Calculated properties

According to PBEsol ΔSCF on r2SCAN+rVV10 geometries, a C atom (in C2H5Zn; bonded to 3 H and C) of reacted ZnEt2 (split into C2H5Zn (on N) and C2H5 (on Si)) on pristine β-Si₃N₄(101̄0) (0.76 nm⁻² coverage) (remark: not checked against measurements; other products may be lower) has a core-level C 1s binding-energy shift relative to C bonded to 3 H and C in gaseous ZnEt2 of -0.50 eV.
According to PBEsol ΔSCF on r2SCAN+rVV10 geometries, a C atom (in C2H5; bonded to 3 H and C, and to Ta of the surface) of reacted GaEt3 (split into C2H5Ga (on Ta), C2H5 (on Ta), C2H4 (on Ta) and H (on Ta)) on clean Ta(110) surface (0.81 nm⁻² coverage) (remark: not checked against measurements; other products may be lower) has a ΔBE (C 1s, adsorbate-free surface WF added) vs. C bonded to 3 H and C in TEGa gas of -0.25 eV.
At the RPBE ΔSCF on r2SCAN+rVV10 geometries level, a C atom (in C8H13Pt; bonded to 3 H and Pt; C-Pt 2.05 Å) of the adsorbed product of the step Pt(MeCp)Me3 → Pt(MeCp)Me2* + Me* on clean Rh(111) surface (1.01 nm⁻² coverage) (remark: not checked against measurements; the product may have lower forms; a charge-transfer final state, so the main line may lie higher) shows a C 1s XPS chemical shift vs. C bonded to 3 H and Pt in gas-phase (MeCp)PtMe3 (adsorbate-free surface work function added) of -0.88 eV.
According to HSE06 ΔSCF on r2SCAN+rVV10 geometries, a C atom (bonded to 2 H, C and Ga; C-C 1.53 Å, C-Ga 1.98 Å; one of 2 alike) of intact adsorbed GaEt3 on (1̄11)-oriented monoclinic ZrO₂ after surface hydroxylation (4.5 × 10¹⁴ OH/cm² in bridging sites) (0.75 nm⁻² coverage) (remark: not checked against measurements; a bond of the surface opens) has a C 1s core-level shift vs. C bonded to 2 H, C and Ga in gas-phase GaEt3 of -1.49 eV.
At the r2SCAN ΔSCF on r2SCAN+rVV10 geometries level, a C atom (bonded to O and 2 C; one of 2 alike) of intact adsorbed 2,2,6,6-tetramethyl-3,5-heptanedione (enol) on Ru(0001)-(2×2) with 0.25 ML of O in hcp sites (0.57 nm⁻² coverage) (remark: not checked against measurements) shows a core-level C 1s binding-energy shift (relative to C bonded to O and 2 C in gaseous Hthd, a mean over 2 such atoms, after adding the adsorbate-free surface's work function) of -1.39 eV, an initial-state part of the C 1s shift (relative to C bonded to O and 2 C in gaseous Hthd, a mean over 2 such atoms, after adding the adsorbate-free surface's work function) of 1.61 eV and a final-state (screening) part of the C 1s shift (relative to C bonded to O and 2 C in gaseous Hthd, a mean over 2 such atoms, after adding the adsorbate-free surface's work function) of -3.00 eV.
At the r2SCAN ΔSCF on r2SCAN+rVV10 geometries level, a C atom (in CO2; bonded to 2 O, and to N of the surface) of reacted CO2 (turned into CH2NO2 (with NH2 from the slab, on Al)) on AlN(0001) with NH₃ adsorbed on a quarter of the first-layer Al atoms and NH₂ on all the others (1.00 nm⁻² coverage) (remark: not checked against measurements; the slab has an unscreened polarization field; other products may be lower; less sure, as electrons probably drifted into a level that the hole pulls down) shows a C 1s binding energy shift relative to C bonded to 2 O in gas-phase CO₂ of -4.17 eV and a final-state relaxation contribution to the C 1s chemical shift from carbon bonded to 2 oxygen atoms in the free CO₂ molecule of -2.71 eV.
According to HSE06 ΔSCF on r2SCAN+rVV10 geometries, a C atom (bonded to O and 2 C) of intact adsorbed hexafluoroacetylacetone (enol) on clean InP(110) surface (0.68 nm⁻² coverage) (remark: not checked against measurements) has a C 1s core-level shift vs. gas-phase hexafluoroacetylacetone (reference C bonded to O and 2 C, 1.23, 1.43 and 1.54 Å from its non-H neighbours) of -3.57 eV.
At the HSE06 ΔSCF on r2SCAN+rVV10 geometries level, a C atom (in C9H24HfN3; bonded to 2 H, N and C; one of 3 alike) of the adsorbed product of the step Hf(NEtMe)4 → Hf(NEtMe)3* + NEtMe* on bare α-quartz SiO₂(0001), closed by siloxane bridges (0.70 nm⁻² coverage) (remark: not checked against measurements; the product may have lower forms) shows an EB(C 1s) − EB(C 1s of C bonded to 2 H, N and C in gas-phase Hf(NEtMe)4) of 0.14 eV.
At the HSE06 ΔSCF on r2SCAN+rVV10 geometries level, a C atom (in C5H7O2; bonded to O and 2 C; one of 2 alike) of reacted acetylacetone (enol) (split into C5H7O2 (on Zn) and H (on O)) on hydroxylated wurtzite ZnO(101̄0) with 3.0 on-top OH, 3.0 μ-OH and 3.0 H₂O per square nanometre (0.75 nm⁻² coverage) (remark: not checked against measurements; other products may be lower; less sure, as electrons probably drifted into a level that the hole pulls down) shows a C 1s CLS relative to the C bonded to O and 2 C in gas-phase acetylacetone (Hacac), with C–O bond 1.25 Å and C–C bonds 1.43 to 1.50 Å of -1.14 eV.
According to r2SCAN ΔSCF on r2SCAN+rVV10 geometries, a C atom (bonded to H, O and 2 C) of intact adsorbed iPrOH on bare β-Ga2O3(010) (coverage 0.73 per nm²) (remark: not checked against measurements; the surface is metastable, as it has a lower form) has a ΔEB(C 1s) relative to C(H, O, 2 C) in gaseous iPrOH of 0.39 eV, an initial-state part of the C 1s shift (relative to C bonded to H, O and 2 C in gaseous iPrOH) of 1.56 eV and a final-state (screening) part of the C 1s shift (relative to C bonded to H, O and 2 C in gaseous iPrOH) of -1.17 eV.
According to RPBE ΔSCF on r2SCAN+rVV10 geometries, a C atom (in C2H5Ga; bonded to 2 H, C and Ga) of reacted GaEt3 (split into C2H5Ga (on Pt) and 2 × C2H5 (on Pt)) on clean Pt(111) surface (0.94 nm⁻² coverage) (remark: not checked against measurements; other products may be lower) has a core-level C 1s binding-energy shift (relative to C bonded to 2 H, C and Ga in gaseous GaEt3, after adding the adsorbate-free surface's work function) of -0.13 eV.
At the PBEsol ΔSCF on r2SCAN+rVV10 geometries level, a C atom (bonded to O and Mo; one of 4 alike) of intact adsorbed Mo(CO)6 on bare Cu(100) (coverage 0.99 per nm²) (remark: not checked against measurements; at best metastable, as a reacted form is lower) shows a C 1s core-level shift (work function of the adsorbate-free surface added) with respect to C bound to O and Mo in gaseous molybdenum hexacarbonyl of -2.52 eV.
At the r2SCAN ΔSCF on r2SCAN+rVV10 geometries level, a C atom (in C4H13N2Si; bonded to 3 H and N; 2.2 Å above the adsorbate-free surface's top heavy atom) of the adsorbed product of the step O-H* + SiH(NMe2)3 → O-SiH(NMe2)2* + HNMe2 on hydroxylated anatase TiO2(001), with 4.7 terminal OH per nm² (coverage 0.78 per nm²) (remark: not checked against measurements; the real surface's full reconstruction is left out; the product may have lower forms) shows a C 1s XPS chemical shift vs. gas-phase SiH[N(CH3)2]3 (C bonded to 3 H and N) of -0.38 eV, a C 1s core-electron binding-energy shift excluding final-state relaxation, relative to C coordinated by 3 H and N in gas-phase SiH(NMe₂)₃ of 0.59 eV and a ΔEFS(C 1s) relative to C bonded to 3 H and N in gaseous SiH(NMe2)3 of -0.97 eV.
At the PBEsol ΔSCF on r2SCAN+rVV10 geometries level, a C atom (bonded to 3 H and Al; C-Al 1.95 Å) of intact adsorbed AlMe2Cl on clean GaAs(110) surface (0.74 nm⁻² coverage) (remark: not checked against measurements) shows a ΔBE(C 1s) vs. C bonded to 3 H and Al in AlMe2Cl(g) of -1.72 eV.
According to r2SCAN ΔSCF on HSE06 geometries, a C atom (bonded to 4 Si at 1.86 to 2.03 Å; 2.9 Å from the defect's centre; 1.0 Å into the 4H-SiC from the interface) at interstitial H (charge -1; 1.2 Å into the amorphous SiO2 from the interface) in a stack of SiO2 on 4H-SiC(1-100) (remark: atoms' shifts narrowly missed their lab check; one small model of the interface; its carriers may lie in a trap of the stack's own; atoms move off their sites; the H stays a proton, with its electrons on the stack's own atoms) has a C 1s core-level shift relative to the same atom in the defect-free structure of -0.87 eV.
According to r2SCAN ΔSCF on r2SCAN+rVV10 geometries, a C atom (bonded to 3 H and C; 4.3 Å above the adsorbate-free surface's top heavy atom) of intact adsorbed tBuCOOH on clean TiN(100) surface (0.86 nm⁻² coverage) (remark: not checked against measurements; at best metastable, as a reacted form is lower; the hole is probably overscreened in this small cell; a charge-transfer final state, so the main line may lie higher) has a core-level C 1s binding-energy shift (relative to C bonded to 3 H and C in gaseous tBuCOOH, a mean over 3 such atoms, after adding the adsorbate-free surface's work function) of -1.76 eV and a final-state (screening) part of the C 1s shift (relative to C bonded to 3 H and C in gaseous tBuCOOH, a mean over 3 such atoms, after adding the adsorbate-free surface's work function) of -1.38 eV.
According to RPBE ΔSCF on r2SCAN+rVV10 geometries, a C atom (in CH2; bonded to 2 H, and to 2 Al of the surface) of the adsorbed product of the step Me* → CH2* + H* (earlier: Me is adsorbed alone) on clean Al(111) surface (0.91 nm⁻² coverage) (remark: not checked against measurements; the product may have lower forms) has a XPS chemical shift of C 1s vs. C bonded to 4 H in CH₄(g) (adsorbate-free surface work function added) of -4.31 eV.
At the CCSD(T) with a fixed core hole on r2SCAN+rVV10 geometries level, a C atom (bonded to 3 H and Al; one of 2 alike) of gaseous hydridodimethylaluminium (AlHMe2) (molecule in vacuo) (remark: its lab check passed, but lacked some of these elements) shows a C 1s binding energy shift relative to C bonded to 4 H in gas-phase CH₄ of -1.23 eV.
At the PBEsol ΔSCF on r2SCAN+rVV10 geometries level, a C atom (in C6H16N2Zr; bonded to 3 H and C; one of 2 alike) of the adsorbed product of the step O-H* + O-Zr(NEtMe)3* → (O)2Zr(NEtMe)2* + HNEtMe (earlier: Zr(NEtMe)4 binds at O-H and loses NEtMe as HNEtMe) on amorphous InGaZnO₄ bearing 6.9 OH groups per square nanometer (0.86 nm⁻² coverage) (remark: not checked against measurements; one small patch, and a learned potential made the glass; the surface is metastable, as it has a lower form; the product may have lower forms) shows a C 1s core-level shift (CLS) relative to C bonded to 3 H and C in gas-phase Zr(NEtMe)4 of -0.97 eV.
According to PBEsol ΔSCF on r2SCAN+rVV10 geometries, a C atom (bonded to 3 F and C; C-F 1.33 to 1.37 Å, C-C 1.52 Å) of intact adsorbed hexafluoroacetylacetone (enol) on fluorinated monoclinic HfO2(001), with 7.6 bridging F per nm² (coverage 0.95 per nm²) (remark: not checked against measurements; one of several forms of this termination; the surface is metastable, as it has a lower form; at best metastable, as a reacted form is lower) has a C 1s core-level shift with respect to the C atom of gaseous hexafluoroacetylacetone that is bonded to 3 F and C and lies 1.32, 1.34, 1.35 and 1.54 Å from its heavy neighbours of -1.15 eV.
At the PBEsol ΔSCF on r2SCAN+rVV10 geometries level, a C atom (bonded to 3 H and N; one of 4 alike) of intact adsorbed SiMe2(NMe2)2 on adsorbate-free (111) surface of CoSi₂ with Si/Co/Si as its top three atomic layers (0.91 nm⁻² coverage) (remark: not checked against measurements; the hole is probably overscreened in this small cell) shows a C 1s CLS (reference: C bonded to 3 H and N in gaseous BDMADMS, adsorbate-free surface WF added) of 0.03 eV.
According to r2SCAN ΔSCF on r2SCAN+rVV10 geometries, a C atom (bonded to 2 H, N and C; one of 2 alike) of intact adsorbed HNEt2 on pristine α-Al₂O₃(0001) (0.73 nm⁻² coverage) (remark: not checked against measurements) has a core-level C 1s binding-energy shift (relative to C bonded to 2 H, N and C in gaseous HNEt2) of 0.30 eV, an initial-state part of the C 1s shift (relative to C bonded to 2 H, N and C in gaseous HNEt2) of 1.20 eV and a final-state (screening) part of the C 1s shift (relative to C bonded to 2 H, N and C in gaseous HNEt2) of -0.90 eV.
According to r2SCAN ΔSCF on r2SCAN+rVV10 geometries, a C atom (bonded to H and 2 C; C-C 1.39 Å) of intact adsorbed pyridine on bare GaN(10-10) (coverage 1.01 per nm²) (remark: not checked against measurements; less sure, as electrons probably drifted into a level that the hole pulls down) has a core-level C 1s binding-energy shift (relative to C bonded to H and 2 C in gaseous pyridine, 1.39 and 1.39 Å from its heavy neighbours) of 0.26 eV and a final-state (screening) part of the C 1s shift (relative to C bonded to H and 2 C in gaseous pyridine, 1.39 and 1.39 Å from its heavy neighbours) of -1.47 eV.
According to r2SCAN ΔSCF on r2SCAN+rVV10 geometries, a C atom (bonded to H, 2 C and Ru; one of 4 alike) of intact adsorbed RuCp2 on clean W(110) surface (0.88 nm⁻² coverage) (remark: not checked against measurements; partly dissociated, with a bond stretched by over 18%) has a C 1s core-level shift relative to C bonded to H, 2 C and Ru in gas-phase RuCp2 (adsorbate-free surface's work function added) of -0.68 eV, an initial-state part of the C 1s shift (relative to C bonded to H, 2 C and Ru in gaseous RuCp2, after adding the adsorbate-free surface's work function) of 1.57 eV and a final-state (screening) part of the C 1s shift (relative to C bonded to H, 2 C and Ru in gaseous RuCp2, after adding the adsorbate-free surface's work function) of -2.25 eV.
According to PBEsol ΔSCF on r2SCAN+rVV10 geometries, a C atom (bonded to 3 H and C; one of 3 alike) of intact adsorbed GaEt3 on bare (100)-oriented germanium surface with asymmetric dimers in a primitive (2×2) pattern (0.78 nm⁻² coverage) (remark: not checked against measurements; at best metastable, as a reacted form is lower) has a carbon 1s core-electron binding energy shift (ΔCEBE) relative to the C site bonded to 3 H and one C in gaseous Ga(C2H5)3 of -1.46 eV.
At the r2SCAN ΔSCF on r2SCAN+rVV10 geometries level, a C atom (bonded to 3 H and N; one of 2 alike) of intact adsorbed SiH3(NMe2) on Mo(110), with half a layer of O in threefold hollows (2×1) (coverage 0.89 per nm²) (remark: not checked against measurements; at best metastable, as a reacted form is lower; the hole is probably overscreened in this small cell) shows a core-level C 1s binding-energy shift (relative to C bonded to 3 H and N in gaseous SiH3(NMe2), after adding the adsorbate-free surface's work function) of -0.73 eV and a final-state (screening) part of the C 1s shift (relative to C bonded to 3 H and N in gaseous SiH3(NMe2), after adding the adsorbate-free surface's work function) of -1.60 eV.
According to r2SCAN ΔSCF, the Sc_Si–P_C center in 4H-SiC (4H polytype, charge 0, on the C site with 4 Si at 1.89 Å and the Si site with 4 C at 1.88 to 1.89 Å, atom: C with 3 Si at 1.82 to 1.84 Å and 1 Sc at 2.08 Å, 2.1 Å from the defect) (remark: such values missed their lab check) has a C 1s BE shift referenced to the same crystallographic site in the pristine host of -1.10 eV, a C 1s XPS chemical shift vs. the mean of all carbon sites in the defect-free crystal of -1.13 eV, an initial-state term of ΔEB(C 1s) (defective minus perfect crystal, same site) of -1.01 eV and a screening contribution to the C 1s binding-energy shift with respect to the corresponding site in the pristine crystal of -0.09 eV.
According to HSE06 ΔSCF on r2SCAN+rVV10 geometries, a C atom (in C5H2F6O2; bonded to H and 2 C) of reacted hexafluoroacetylacetone (enol) (inserted into a surface Si-Si bond) on Si(100)-(2×1), with one F on each dimer atom (coverage 0.85 per nm²) (remark: not checked against measurements; other products may be lower) has a ΔEB(C 1s) relative to C bound to H and 2 C in gaseous H(hfac) of -1.38 eV.
According to r2SCAN ΔSCF on r2SCAN+rVV10 geometries, a C atom (bonded to 3 H and N; one of 4 alike) of intact adsorbed SiMe2(NMe2)2 on adsorbate-free hexagonal La₂O₃(0001) (0.83 nm⁻² coverage) (remark: not checked against measurements; a little less sure, as it converged slowly) has a ΔBE(C 1s) relative to C bonded to 3 H and 1 N in Me2Si(NMe2)2(g) of -1.30 eV and a C 1s core-level shift due to final-state relaxation (reference: carbon attached to 3 H and one N in an isolated SiMe2(NMe2)2 molecule) of -1.14 eV.
At the PBEsol ΔSCF on r2SCAN+rVV10 geometries level, a C atom (in C9H17N2Zr; bonded to 3 H and N; 0.9 Å above the adsorbate-free surface's top heavy atom) of the adsorbed product of the step O-H* + ZrCp(NMe2)3 → O-Zr(C5H5)(NMe2)2* + HNMe2 on hydroxylated bixbyite In2O3(111), with 3.4 bridging OH per nm² (coverage 0.56 per nm²) (remark: not checked against measurements; the product may have lower forms) shows a C 1s core-level shift relative to C bonded to 3 H and N in gas-phase ZrCp(NMe2)3 of -0.57 eV.
According to PBEsol ΔSCF on r2SCAN+rVV10 geometries, a C atom (in C4H13N2Si; bonded to 3 H and N; one of 4 alike) of the adsorbed product of the step Si-H* + SiH(NMe2)3 → Si-SiH(NMe2)2* + HNMe2 on (100)-oriented Si₀.₅Ge₀.₅ in the 2×1 dimer reconstruction with one chemisorbed H at every dimer atom (0.82 nm⁻² coverage) (remark: not checked against measurements; one random arrangement of the alloy; the product may have lower forms) has a C 1s XPS chemical shift vs. gas-phase SiH[N(CH3)2]3 (C bonded to 3 H and N) of -0.75 eV.